OH/NH-covered β-Si<sub>3</sub>N<sub>4</sub>(0001), with 6.0 OH nm⁻² and 6.0 NH nm⁻², reaction OH* + Hacac → acac* + H2O (Hacac = acetylacetone (enol)), 1.50 nm² cell / r2SCAN+rVV10 (remark: this method missed its lab check on barriers; the slab has a lower form) / energy barrier with respect to the adsorbed state: 2.11 eV / ΔE‡ relative to the separated reactants: 1.31 eV
pristine TiN(100), reaction InMe3 → C3H8In* + H* (by C-H scission, on the surface's metal atoms; InMe3 = trimethylindium), 1.16 nm² cell / rev-vdW-DF2//r2SCAN+rVV10 (remark: r2SCAN+rVV10 missed its lab check on barriers) / energy barrier with respect to the adsorbed state: 1.82 eV / ΔE‡ relative to the separated reactants: 0.68 eV
bare (0001) face of low quartz (SiO<sub>2</sub>) terminated by siloxane groups, reaction BCl3 → BCl2* + Cl* (dissociative adsorption), 1.44 nm² cell / HSE06-D3(BJ)//r2SCAN+rVV10 (remark: r2SCAN+rVV10 missed its lab check on barriers; may be largely strain) / ΔE‡ relative to the adsorbed reactants: 3.48 eV / saddle-point energy relative to the reactant asymptote: 3.07 eV / reverse barrier: 0.45 eV / effective activation barrier E<sub>eff</sub> (maximum height of any state above any preceding state): 3.48 eV
Si(111) surface with each topmost Si atom bonded to one H atom, etch step (*Si)3Si(NH2) + HCl(g) → (*Si)2SiCl(NH2) + *SiH (HCl breaking the Si-Si back bond), 1.15 nm² cell / rev-vdW-DF2//r2SCAN+rVV10 (remark: r2SCAN+rVV10 missed its lab check on barriers; a lower path may exist) / reaction barrier measured from the adsorbed initial state: 1.55 eV / saddle-point energy relative to the separated-reactant asymptote: 1.18 eV / reverse barrier: 1.12 eV
OH-terminated amorphous HfO<sub>2</sub> (6.7 OH nm⁻²), reaction O-H* + HfCp2Cl2 → O-Hf(C5H5)Cl2* + CpH (HfCp2Cl2 = dichlorobis(cyclopentadienyl)hafnium), 1.19 nm² cell / rev-vdW-DF2//r2SCAN+rVV10 (remark: r2SCAN+rVV10 missed its lab check on barriers; one patch of a glass that a learned potential made) / energy barrier with respect to the adsorbed state: 0.75 eV / ΔE‡ relative to the separated reactants: -0.42 eV
stepped 4H-SiC(000-1) surface with bilayer steps, H-terminated except at the reaction site, reaction N2(g) → N2* (addition to dangling bonds; one N atom bonds to each site) at an atom of a step's edge and a top atom bonded to it (bare Si and bare C), 2.62 nm² cell / r2SCAN+rVV10 (remark: this method missed its lab check on barriers) / activation energy with respect to the adsorbed reactant: 1.13 eV / ΔE<sub>TS</sub> with reactants at infinite separation as reference: 0.96 eV / reverse barrier: 0.11 eV / ΔE‡_overall, largest rise from any state to a subsequent one: 1.13 eV
clean Si(001)-(2×1) surface, reaction H2O(g) → OH* + H* (dissociative adsorption; OH goes to the Si atom and H to the Ge atom) at the two atoms of one dimer (bare Si and bare Ge), 2.36 nm² cell / rev-vdW-DF2//r2SCAN+rVV10 (remark: r2SCAN+rVV10 missed its lab check on barriers) / activation energy with respect to the adsorbed reactant: 0.55 eV / ΔE<sub>TS</sub> with reactants at infinite separation as reference: -0.23 eV / reverse barrier: 1.70 eV
Ge(100)-(2×1) with 0.5 ML SH and 0.5 ML H, one of each per dimer, every SH on the same side of the dimer row, reaction S-H* + Hf(NMe2)4 → S-Hf(NMe2)3* + HNMe2 (first ligand exchange), 1.28 nm² cell / r2SCAN+rVV10 (remark: this method missed its lab check on barriers; a barrierless path may exist; the reference surface relaxed to a lower form) / activation energy with respect to the adsorbed reactant: 0.02 eV / ΔE<sub>TS</sub> with reactants at infinite separation as reference: -0.67 eV / E<sub>a</sub>,rev (from adsorbed products): 0.91 eV / maximum uphill energy along the full pathway through desorption, from any state to any later one: 0.44 eV
bare Cu(111), reaction Si2Cl6 → Si2Cl5* + Cl*, 0.88 nm² cell / r2SCAN+rVV10 (remark: this method missed its lab check on barriers; a lower, reacted state exists) / energy barrier with respect to the adsorbed state: 0.67 eV
clean Mo(110) surface, reaction MoOCl4 → MoOCl4* (between the inhibitors) at a full inhibitor layer of butanethiol (bound by BuSH → C4H9S* + ½ H2; 5.9 per nm²), 1.54 nm² cell / rev-vdW-DF2//r2SCAN+rVV10 (remark: not checked against measurements; the adsorbed precursor is ionized, so this holds only at about one per cell; the inhibitors move aside, over an unknown barrier; the top may be a constrained point on the way into the layer) / energy barrier with respect to the adsorbed state: 2.36 eV